{"formula": "cinnabar-type HgSe", "case": "boron atom occupying a mercury lattice site (B(Hg)), 1 in every 12 substituted", "xc": "GGA-PBEsol", "substitution energy [eV]": 1.48}
{"formula": "triclinic ordered GaP0.625As0.375", "sg": "P1, no. 1", "case": "germanium atom occupying an arsenic lattice site (Ge(As)) (site 3 of 3), 1 in every 6 substituted", "xc": "GGA-PBEsol", "remark": "doubtful", "substitution energy [eV]": 1.13}
{"formula": "CrVO4-type InPO4", "case": "germanium atom occupying an indium lattice site (Ge(In)), 1 in every 6 substituted", "xc": "r²SCAN-L", "remark": "doubtful: it includes the strain energy of another functional's geometry", "substitution energy [eV]": 2.82}
{"formula": "LaTaN2O", "sg": "Pmc21", "case": "Zr substituting for La (8-fold site), 1 in 8", "xc": "HSE06", "remark": "doubtful: it includes the strain energy of another functional's geometry", "substitution energy [eV]": 1.58}
{"formula": "tetragonal NiAl8", "sg": "I4/mmm, no. 139", "case": "gallium atom occupying an aluminum lattice site (Ga(Al)) (next to 11 Al and 1 Ni), 1 in every 24 substituted", "xc": "GGA-PBEsol", "substitution energy [eV]": 0.10}
{"formula": "tetragonal RuAl2", "sg": "I4/mmm, no. 139", "case": "platinum atom occupying an aluminum lattice site (Pt(Al)), 1 in every 18 substituted", "xc": "SevenNet-0 (machine-learned potential)", "substitution energy [eV]": 0.02}
{"formula": "tetragonal SnGe4SiN8", "sg": "I-4, no. 82", "case": "aluminum atom occupying a germanium lattice site (Al(Ge)), 1 in every 8 substituted", "xc": "rVV10", "remark": "doubtful: it includes the strain energy of another functional's geometry", "substitution energy [eV]": -2.01}
{"formula": "triclinic Sc3Pd7", "sg": "P-1, no. 2", "case": "zinc atom occupying a palladium lattice site (Zn(Pd)) (site 4 of 4), 1 in every 21 substituted", "xc": "r²SCAN", "substitution energy [eV]": 0.24}